With r2SCAN+rVV10, we obtain for BaGa₂Te₄ (Cccm, no. 66) a Ba root mean square displacement (1D RMSD) at 0 K of 0.044 Å, a Ga root mean square displacement (1D RMSD) at 0 K of 0.047 Å and a Te root mean square displacement (1D RMSD) at 0 K of 0.042 Å.
With r2SCAN+rVV10, we obtain for ordered CdSnAs₁.₅P₀.₅ (C2, no. 5) a Cd root mean square displacement (1D RMSD) at 0 K of 0.047 Å, a Sn root mean square displacement (1D RMSD) at 0 K of 0.040 Å, an As root mean square displacement (1D RMSD) at 0 K of 0.043 Å and a P root mean square displacement (1D RMSD) at 0 K of 0.051 Å.